DFT-PBEsol gives Ca2CdTeO6 (space group Fm-3m) an E_f of -1.85 eV per atom.

DFT (r2SCAN) predicts that AgCu2VSe4 (space group P-42m) (remark: without LO-TO splitting) has a highest Γ-point phonon frequency of 340 1/cm.

DFT-PBEsol gives GeSi5C2 (space group Pmm2) a softest optical mode frequency at q = 0 (negative if unstable) of 83.26 1/cm.

HSE06+D3(BJ) gives Hf2TaSe4Te2 (space group P3m1) (under uniaxial strain of +0.5% in the [1-100] direction) a calculated energy gap of 0.00 eV.

r²SCAN+D4 gives Sr4BiTe2Br (space group I4/mmm) (remark: doubtful) a me* of 0.37 mₑ.

WC gives CdY2Ag (space group P4/mmm) ((001) plane strained biaxially by +2.4%) (remark: without LO-TO splitting) a highest Γ-point phonon frequency of 154 1/cm.

DFT (r2SCAN) gives LiBaScP2 (space group I-4m2) a mh* (harmonic average over directions) of 0.712 mₑ.

DFT (r2SCAN) gives Nb5Ag (space group P4/mmm) (remark: without LO-TO splitting) a highest Γ-point phonon frequency of 226 1/cm.

DFT (r2SCAN) gives AgSc2AsSe2 (space group I-4m2) a lattice constant a of 4.318 angstrom, a c lattice constant of 17.87 angstrom, a density of 4.292 g/cc, an average nearest-neighbor distance ⟨dNN⟩ of 2.600 angstrom and a mean As–neighbor distance (4 nearest neighbors) of 2.638 angstrom.

DFT (r2SCAN) predicts that Sr2Ca2Ru4SiGe3 (space group I4mm) has a lattice constant a of 6.129 angstrom, a c lattice constant of 13.91 angstrom, a density of 5.756 g/cc, an average nearest-neighbor distance ⟨dNN⟩ of 2.638 angstrom, a shortest center-to-vertex distance in the Ca coordination polyhedron of 2.980 angstrom and a distance from Ca to its farthest first-shell neighbor of 3.675 angstrom.

DFT-PBEsol gives Rb2Li2PtO4 (space group C2/m) a ΘD (elastic) of 355.1 K.

hybrid DFT (HSE06) gives FeGa (space group Pm-3m) (remark: doubtful: the run may have ended in a false, metastable or unconverged electronic or spin state) a largest local magnetic moment (spin contribution) of 3.093 μB.